DFT results

When water attack on cluster-modeled SiGe (SiH$_2$(GeH$_3$)-GeH$_3$) with Si-Ge bond rupture in aqueous solution (1 extra explicit H2O, pure water, direct path, no adduct) is calculated with ωB97M-V/SMD//B3LYP-D4 (remark: this method missed its lab check; ωB97M-V's barriers for Ge and SiGe are far above those from measured etch rates), the gas-phase electronic part of the Gibbs energy barrier at 25 °C is 150.6 kJ/mol, the continuum solvation part of the Gibbs energy barrier at 25 °C is -44.9 kJ/mol, the zero-point part of the Gibbs energy barrier at 25 °C is 0.9 kJ/mol, the thermal enthalpy part of the Gibbs energy barrier at 25 °C is -2.1 kJ/mol and the entropic (-TΔS) part of the Gibbs energy barrier at 25 °C is 38.0 kJ/mol.
We ran ωB97M-V/SMD//B3LYP-D4 on the aqueous cleavage of the Ge-Si bond of Ge(OH)2-Si on an edge of a ten-atom cage cut from silicon and capped with H, as on a (100) face, with Si elsewhere (a cluster model of SiGe) by OH⁻ (associative attack at 1 molar etchant, with 3 more water molecules included explicitly) (remark: this method missed its lab check; ωB97M-V's barriers for Ge and SiGe are far above those from measured etch rates) and found that its gas-phase electronic part of the Gibbs energy barrier at 25 °C is -109.1 kJ/mol, its continuum solvation part of the Gibbs energy barrier at 25 °C is 116.8 kJ/mol, its zero-point part of the Gibbs energy barrier at 25 °C is 0.3 kJ/mol, its thermal enthalpy part of the Gibbs energy barrier at 25 °C is -2.7 kJ/mol and its entropic (-TΔS) part of the Gibbs energy barrier at 25 °C is 61.0 kJ/mol.
When the aqueous cleavage of the Si-O bond of Si(OSiH3)2(O⁻)-OSiH3 (a cluster model of SiO2 in an alkali) by OH⁻ (associative attack at 1 molar etchant, with 3 more water molecules included explicitly) is calculated with ωB97M-V/SMD//B3LYP-D4 (remark: this method missed its lab check; continuum solvation is poor at so high a charge), the gas-phase electronic part of the Gibbs energy barrier at 25 °C is 225.3 kJ/mol, the continuum solvation part of the Gibbs energy barrier at 25 °C is -221.3 kJ/mol, the zero-point part of the Gibbs energy barrier at 25 °C is 9.1 kJ/mol, the thermal enthalpy part of the Gibbs energy barrier at 25 °C is -5.7 kJ/mol and the entropic (-TΔS) part of the Gibbs energy barrier at 25 °C is 69.8 kJ/mol.
We ran ωB97M-V/SMD//B3LYP-D4 on the breaking of the Si–N bond by two molecules of aqueous HF in a Si(OH)3-NHSi(OH)3 cluster representing silicon nitride (microsolvated by 3 additional H2O, c(preassociated etchant) = 1 mol/L, associative path) (remark: this method missed its lab check; ωB97M-V's Si-N barriers are far below those from measured etch rates) and found that its gas-phase electronic part of the Gibbs energy barrier at 25 °C is -60.0 kJ/mol, its continuum solvation part of the Gibbs energy barrier at 25 °C is 21.5 kJ/mol, its zero-point part of the Gibbs energy barrier at 25 °C is 14.1 kJ/mol, its thermal enthalpy part of the Gibbs energy barrier at 25 °C is -4.2 kJ/mol and its entropic (-TΔS) part of the Gibbs energy barrier at 25 °C is 64.3 kJ/mol.